AlAs:Si (F-43m, N_Si = 3.4×10²⁰ cm⁻³, 1.56% of Al sites), periodic array of neutral dopants, at the undoped r2SCAN lattice, no spin-orbit coupling by HSE06 on r2SCAN geometries (remark: not checked against measurements) => E_F − E_C (undoped host with the same number of electrons in jellium) 0.228 eV
InSb:Te (F-43m, N_Te = 9.0×10²⁰ cm⁻³, 6.25% of Sb sites), periodic array of neutral dopants, at the undoped r2SCAN+rVV10 lattice, no spin-orbit coupling by HSE06 on r2SCAN geometries (remark: not checked against measurements; the sampled k-points may miss some valleys) => E_F − E_C (undoped host with the same number of electrons in jellium) 1.131 eV
MgZnO2:Mo (Pmc2₁, No. 26) with Mo substituting for 3.12% of the Zn (6.6×10²⁰ cm⁻³), ordered alloy, periodic array of neutral dopants, at the undoped r2SCAN lattice, site symmetry 1, no spin-orbit coupling by r2SCAN meta-GGA (remark: not checked against measurements; another form is close in energy, and other methods may prefer it) => Fermi level relative to the conduction band minimum 0.802 eV
Ta-doped InGaZnO4 (R3m, 4% of In sites, 4.9×10²⁰ cm⁻³), crystal with Ga and Zn in separate layers, periodic array of neutral dopants, at the undoped r2SCAN lattice, no spin-orbit coupling by LAK on r2SCAN geometries (remark: not checked against measurements; the Fermi level is uncertain) => Fermi level relative to the conduction band minimum 1.030 eV
MgZnO2:W (Pmc2₁, No. 26) with W substituting for 3.12% of the Mg (6.6×10²⁰ cm⁻³), ordered alloy, periodic array of neutral dopants, at the undoped r2SCAN lattice, site symmetry m, no spin-orbit coupling by r2SCAN meta-GGA (remark: not checked against measurements; another form is close in energy, and other methods may prefer it) => Fermi level relative to the conduction band minimum 0.620 eV
Hf-doped InGaZnO4 (R3m, 4% of Zn sites, 4.9×10²⁰ cm⁻³), crystal with Ga and Zn in separate layers, periodic array of neutral dopants, at the undoped r2SCAN lattice, no spin-orbit coupling by TASK on r2SCAN geometries (remark: not checked against measurements) => Fermi level relative to the conduction band minimum 1.043 eV
MgZnO2:Zr (Pmc2₁, No. 26) with Zr substituting for 3.12% of the Mg (6.6×10²⁰ cm⁻³), ordered alloy, periodic array of neutral dopants, at the undoped r2SCAN lattice, no spin-orbit coupling by r2SCAN meta-GGA (remark: not checked against measurements) => height of the Fermi level above the conduction band bottom for rigid-band doping of the pure crystal to the same free-electron density 1.096 eV, rigid-band DOS at E_F of the host at the same n-type carrier concentration 2.3e+21 per eV per cm³
ZnSe:Br (F-43m, N_Br = 6.9×10²⁰ cm⁻³, 3.12% of Se sites), periodic array of neutral dopants, at the undoped r2SCAN lattice, no spin-orbit coupling by TASK on r2SCAN geometries (remark: not checked against measurements; the sampled k-points may miss some valleys) => Fermi level relative to the conduction band minimum 1.023 eV
SnO2 (P42/mnm) heavily doped with I to 1.7×10²¹ cm⁻³ (3.12% substitution of O), periodic array of neutral dopants, at the undoped r2SCAN lattice, site symmetry m, no spin-orbit coupling by LAK on r2SCAN geometries (remark: not checked against measurements; the host is distorted throughout the cell; another form is close in energy, and other methods may prefer it; the Fermi level is uncertain) => Fermi level relative to the conduction band minimum 1.460 eV
P-4m2 GaAlAs2 with 3.4×10²⁰ S atoms/cm³ occupying 1.56% of the As positions, ordered alloy, periodic array of neutral dopants, at the undoped r2SCAN lattice, no spin-orbit coupling by LAK on r2SCAN geometries (remark: not checked against measurements) => height of the Fermi level above the conduction band bottom for rigid-band doping of the pure crystal to the same free-electron density 0.314 eV, rigid-band DOS at E_F of the host at the same n-type carrier concentration 3.6e+21 per eV per cm³
P-4m2 Si3Ge with 3.8×10²⁰ As atoms/cm³ occupying 1.04% of the Si positions, ordered alloy, periodic array of neutral dopants, site beside 2 Si and 2 Ge, at the undoped r2SCAN lattice, site symmetry mm2, no spin-orbit coupling by HSE06 on r2SCAN geometries (remark: not checked against measurements; another form is close in energy, and other methods may prefer it; the sampled k-points may miss some valleys) => Fermi level relative to the conduction band minimum 0.290 eV
MgZnO2 (Pmc21) with Ga on 12.5% of the Zn sites (2.6×10²¹ cm⁻³), ordered alloy, periodic array of neutral dopants, at the undoped r2SCAN lattice, no spin-orbit coupling by HSE06 on r2SCAN geometries (remark: not checked against measurements) => Fermi level relative to the conduction band minimum 1.672 eV